First-principles data

Formula; System; Theory; Remark; Result
rutile-type TiO2 with 2 substitutional Y on the Ti sublattice and 1 vacancy on the O sublattice per 16-formula-unit cell; energetically preferred among sampled configurations, mechanically free, P1 structure; DFT-PBEsol; "not checked against measurements; the rutile cell is partly reconstructed; the rutile cell can't hold a distortion that may lower it"; "lowest zone-center optical phonon (47-atom cell, no LO-TO splitting) 49 cm-1; highest zone-center optical phonon (47-atom cell, no LO-TO splitting) 830 cm-1"
rutile-type TiO2 with 2 substitutional La on the Ti sublattice and 1 vacancy on the O sublattice per 8-formula-unit cell; lowest-energy arrangement considered, -2% biaxial epitaxial strain, (001) film, SG P1; DFT-PBEsol; "not checked against measurements; the rutile cell is partly reconstructed"; "lowest zone-center optical phonon (23-atom cell, no LO-TO splitting) 83 cm-1; highest zone-center optical phonon (23-atom cell, no LO-TO splitting) 837 cm-1"